DFT results

## GaAs (F-43m), Mg on Ga's site at the Ga core of the 90° Shockley partial, Burgers vector 1/6⟨112⟩, line along ⟨110⟩, glide plane (111), core structure: glide set, with the double-period reconstruction, one defect per 16.0 Å of line
HSE06 on r2SCAN geometries results
remark: not checked against measurements; includes the potential of a charged line, which depends on the cell
charge transition level ε(+1/-1) at the dislocation core, relative to the bulk VBM: 0.74 eV

## Si (Fd3̄m, cubic), Si vacancy at an extrinsic Frank partial, Burgers vector 1/3⟨111⟩, line along ⟨110⟩, fault plane (111), core structure: 5/7 ring, with every atom fourfold, one defect per 15.4 Å of line
r2SCAN meta-GGA results
remark: not checked against measurements
charge transition level ε(+1/0) at the dislocation core, relative to the bulk VBM: 0.19 eV
bulk defect level (+1/0) above Ev: 0.03 eV
bulk defect level (0/-1) above Ev: 0.56 eV
bulk defect level (-1/-2) above Ev: 0.70 eV